First-principles data

Crystal	Symmetry	System	Method	Remark	Result
interstitial H in amorphous InGaZnO4 (cooled at 3 K/ps)	-	168-atom sample no. 1	r²SCAN	a learned potential made the glass; not checked against measurements	average relative energy across all O sites, with the most stable configuration found as zero, charge +1 0.82 eV; standard deviation of the energy distribution over all O sites, +1 charge state 0.37 eV
monoclinic hafnium(IV) oxide	P2<sub>1</sub>/c	Mg<sub>Hf</sub>–Va<sub>O</sub>, O site (4 × Hf, 2.14–2.25 Å), q = -2	r²SCAN	such values missed their lab check	O 1s BE shift vs. defect-free bulk in the initial-state approximation (single atom 3.1 Å from the defect centre, 2nd highest in value of 3 environments at this distance) -0.88 eV; initial-state O 1s ΔBE referenced to the defect-free host (1 atom, distance to defect center 3.1 Å, algebraic maximum over 3 nonequivalent sites at that distance) -0.41 eV; O 1s core-electron binding energy shift ΔCEBE referenced to defect-free bulk (initial-state model, mean of 2 atoms at a distance of 3.4 Å from the defect centre) -0.21 eV; initial-state O 1s BE shift vs. pristine bulk (one atom, 4.2 Å from defect center) -0.39 eV
alpha-quartz SiO2	P3221	Zn on Si's site, charge -1, spin 1/2, about C2 symmetry, nucleus: Si with 4 O at 1.59 to 1.63 Å, 1.59 Å from the atom with the most spin, mean of 2 alike	PBEsol on HSE06 geometries	-	Voronoi spin population of the atom 0.003 electrons
Si(100) (2×1) reconstructed surface with every dimer atom capped by one H	-	reaction Si-H* + AsH3 → Si-AsH2* + H2, surface cell area 1.18 nm²	r2SCAN+rVV10	not checked against measurements	reaction energy to the adsorbed products, relative to the separated reactants -0.42 eV; ΔE, separated reactants → separated products -0.41 eV; energy of desorption of the volatile product 0.02 eV